First-principles data

1. HfV2O6 [C2/m], Al substituting for V, 1 in 6: GGA-PBEsol net magnetic moment of the simulation cell (spin only) 4 μ_B, largest on-site spin moment 0.661 μ_B
2. CdRh2O4 [Fd-3m], neutral Rh-on-Cd antisite, 28-atom cell: PBEsol+SOC net magnetic moment of the simulation cell (spin only) 2.979 μ_B, largest on-site spin moment 1.709 μ_B, largest single-atom μ_orb (magnitude) 0.251 μ_B
3. Ga4B2As5Sb [#156], neutral B vacancy (site 1 of 2), supercell size: 36 atoms: r²SCAN (remark: doubtful: the moment doesn't fit the electron count, so bands are partly filled on this k-mesh) net magnetic moment of the simulation cell (spin only) 1.375 μ_B, largest on-site spin moment 0.148 μ_B
4. CuCNS [P63mc], Hg substituting for Cu, 1 in 8: r²SCAN+rVV10 (remark: doubtful) net magnetic moment of the simulation cell (spin only) 0.125 μ_B, largest on-site spin moment 0.027 μ_B
5. Cs2Al2P2S [C2/m], neutral P-on-S antisite, 35-atom cell: r²SCAN net magnetic moment of the simulation cell (spin only) 1 μ_B, largest on-site spin moment 0.444 μ_B
6. K2NaBP2 [C2/m], neutral K vacancy (8-fold site), 36-atom cell: DFT-LDA (remark: doubtful) net magnetic moment of the simulation cell (spin only) 0.001 μ_B, largest on-site spin moment 0.000 μ_B
7. ordered In0.2Al0.8P0.8As0.2 [#44], neutral Al vacancy (site 2 of 4), supercell size: 30 atoms: r²SCAN+D3(BJ) (remark: doubtful: the moment doesn't fit the electron count, so bands are partly filled on this k-mesh) net magnetic moment of the simulation cell (spin only) 2.29 μ_B, largest on-site spin moment 0.354 μ_B
8. Ruddlesden-Popper Sr2TiO4 [I4/mmm], Ag substituting for Ti, 1 in 5: GGA-PBEsol net magnetic moment of the simulation cell (spin only) 1 μ_B, largest on-site spin moment 0.353 μ_B
9. GaAl6Sb7 [#160], neutral Sb vacancy (site 2 of 7), supercell size: 42 atoms: optB88-vdW (remark: doubtful) net magnetic moment of the simulation cell (spin only) 0.151 μ_B, largest on-site spin moment 0.011 μ_B
10. InGaAlAs3 [C2], neutral Ga-on-As antisite (next to 2 Al, 1 Ga and 1 In), 36-atom cell: SCAN+rVV10 (remark: doubtful: the moment doesn't fit the electron count, so bands are partly filled on this k-mesh) net magnetic moment of the simulation cell (spin only) 0.667 μ_B, largest on-site spin moment 0.096 μ_B
11. YSc4AlN6 [#156], neutral Y vacancy, supercell size: 48 atoms: DFT-LDA (remark: doubtful: the moment doesn't fit the electron count, so bands are partly filled on this k-mesh) net magnetic moment of the simulation cell (spin only) 0.860 μ_B, largest on-site spin moment 0.089 μ_B
12. AgZn3InS5 [P1], Cl substituting for S (site 5 of 10), 1 in 20: GGA-PBEsol (remark: doubtful: the moment doesn't fit the electron count, so bands are partly filled on this k-mesh) net magnetic moment of the simulation cell (spin only) 0.750 μ_B, largest on-site spin moment 0.175 μ_B
13. LiMoS2 [#2], substitutional N on the S site (site 3 of 4), 1-in-24 replacement: GGA-PBEsol net magnetic moment of the simulation cell (spin only) 1 μ_B, largest on-site spin moment 0.461 μ_B
14. ilmenite-type LiNbO3 [R-3], Co substituting for Li, 12.5% Co: r²SCAN+rVV10 net magnetic moment of the simulation cell (spin only) 2 μ_B, largest on-site spin moment 2.056 μ_B
15. Ru4IrCo9 [P3m1], Mn substituting for Co (site 2 of 9), 11.1% Mn: GGA-PBEsol (remark: doubtful) net magnetic moment of the simulation cell (spin only) 9.357 μ_B
16. monoclinic aluminium niobate, substitutional Se on the Al site, 1-in-6 replacement: GGA-PBEsol net magnetic moment of the simulation cell (spin only) 1 μ_B, largest on-site spin moment 0.156 μ_B
17. Mg3WN4 [#31], substitutional Ta on the W site, 1-in-4 replacement: r²SCAN net magnetic moment of the simulation cell (spin only) 1 μ_B, largest on-site spin moment 0.200 μ_B
18. germanium(IV) sulfide (GeS2) [#122], substitutional Au on the Ge site, 1-in-10 replacement: optB86b-vdW net magnetic moment of the simulation cell (spin only) 0.999 μ_B, largest on-site spin moment 0.108 μ_B
19. monoclinic gallium(III) oxide, substitutional Ta on the Ga site (4-fold site), 1-in-16 replacement: r²SCAN+D3(BJ)-ATM (remark: doubtful: the moment doesn't fit the electron count, so bands are partly filled on this k-mesh) net magnetic moment of the simulation cell (spin only) 0.895 μ_B, largest on-site spin moment 0.377 μ_B
20. FrRbMnF6 [#216], neutral Rb antisite on the Fr site, supercell size: 36 atoms: r²SCAN+rVV10 net magnetic moment of the simulation cell (spin only) 12 μ_B, largest on-site spin moment 2.576 μ_B
21. alpha-bismuth(III) selenide, substitutional Ti on the Bi site, 1-in-14 replacement: RS-DDH net magnetic moment of the simulation cell (spin only) 1 μ_B
22. Fr3IrF6 [#225], neutral Fr vacancy (12-fold site), supercell size: 40 atoms: r²SCAN net magnetic moment of the simulation cell (spin only) 1 μ_B, largest on-site spin moment 0.157 μ_B
23. magnesium orthosilicate (Mg2SiO4) [#36], substitutional Nb on the Mg site (4-fold site), 1-in-12 replacement: r²SCAN+rVV10 net magnetic moment of the simulation cell (spin only) 1 μ_B, largest on-site spin moment 0.602 μ_B
24. Fe2Ir9Ni [#123], substitutional Pd on the Ni site, 1-in-4 replacement: mBEEF (remark: doubtful: the cells may be in different spin or electronic states, so their differences needn't come from the stated change) net magnetic moment of the simulation cell (spin only) 29.62 μ_B
25. WMo2Se2Te4 [P-6m2], Bi substituting for Te (site 2 of 2), 1 in 16: TM (remark: doubtful: the moment doesn't fit the electron count, so bands are partly filled on this k-mesh) net magnetic moment of the simulation cell (spin only) 0.750 μ_B, largest on-site spin moment 0.110 μ_B
26. rhombohedral BiAlO3 [#161], substitutional Pt on the Al site, 1-in-8 replacement: vdW-DF net magnetic moment of the simulation cell (spin only) 1 μ_B, largest on-site spin moment 0.579 μ_B
27. gallium(II) sulfide (GaS) [#166], substitutional Ge on the Ga site, 1-in-14 replacement: r²SCAN+D3(BJ) net magnetic moment of the simulation cell (spin only) 1 μ_B, largest on-site spin moment 0.167 μ_B
28. Cs2BaSn2Te4 [#12], neutral Sn vacancy, supercell size: 27 atoms: r²SCAN+rVV10 (remark: doubtful) net magnetic moment of the simulation cell (spin only) 0.335 μ_B, largest on-site spin moment 0.163 μ_B
29. Ir3PtCu4 [#12], substitutional Mn on the Cu site (next to 6 Cu and 6 Ir), 1-in-16 replacement: GGA-PBEsol (remark: doubtful) net magnetic moment of the simulation cell (spin only) 2.969 μ_B
30. ordered Rb2Cd0.5Zn0.5Sn [#12], substitutional Cu on the Zn site, 1-in-4 replacement: r²SCAN net magnetic moment of the simulation cell (spin only) 0.903 μ_B, largest on-site spin moment 0.084 μ_B
31. Cs2LiAlCl6 [P-3m1], Sn substituting for Al, 25% Sn: DFT-LDA net magnetic moment of the simulation cell (spin only) 1.002 μ_B, largest on-site spin moment 0.305 μ_B
32. alpha-nickel molybdate, substitutional As on the Ni site (site 2 of 2), 1-in-4 replacement: r²SCAN net magnetic moment of the simulation cell (spin only) 5 μ_B, largest on-site spin moment 1.652 μ_B